{"formula": "TbCoC2(100) surface", "sg": "#38", "case": "outermost layer half a layer of Tb, subsurface CoC2", "xc": "r2SCAN meta-GGA", "tensile surface stress averaged over directions [N/m]": 1.0}
{"formula": "TbPdGa2", "sg": "Cmcm", "case": "(010) surface, ending in Tb over 2 Ga", "xc": "r2SCAN meta-GGA", "tensile surface stress averaged over directions [N/m]": 0.9}
{"formula": "Hg2P3Cl(110) surface", "sg": "#15", "case": "outermost layer P, subsurface Hg", "xc": "r2SCAN meta-GGA", "tensile surface stress averaged over directions [N/m]": 0.6}
{"formula": "Zr3Ga2(100) surface", "sg": "#127", "case": "outermost layer half a layer of Zr, subsurface Ga", "xc": "r2SCAN meta-GGA", "tensile surface stress averaged over directions [N/m]": 1.0}
{"formula": "Ba3Sb4O(001) surface", "sg": "#14", "case": "outermost layer Ba, subsurface Ba and Sb", "xc": "r2SCAN+rVV10", "tensile surface stress averaged over directions [N/m]": 0.2}
{"formula": "WMoO4(001) surface", "sg": "#2", "case": "outermost layer O, subsurface O and Mo", "xc": "r2SCAN meta-GGA", "tensile surface stress averaged over directions [N/m]": 0.3}
{"formula": "LaPdCu(0001) surface", "sg": "#187", "case": "outermost layer half a layer of La, subsurface PdCu", "xc": "r2SCAN meta-GGA", "tensile surface stress averaged over directions [N/m]": 0.6}
{"formula": "Ca3Zn4Si4(010) surface", "sg": "#71", "case": "outermost layer Ca3Zn4Si4, subsurface Ca3Zn4Si4", "xc": "r2SCAN meta-GGA", "tensile surface stress averaged over directions [N/m]": 0.4}